Formula & System & Theory & Remark & Impurity segregation energy with respect to the substitutional position in bulk Mo (negative = attractive) [eV] \\
\hline
gold at the [1-10] tilt Σ3 (111) symmetric coincidence-site-lattice grain boundary in BCC Mo & Mo substitutional site, 1.9 Å off the boundary plane, 1 solute/0.69 nm² & r²SCAN & this method missed its lab check & -0.75 \\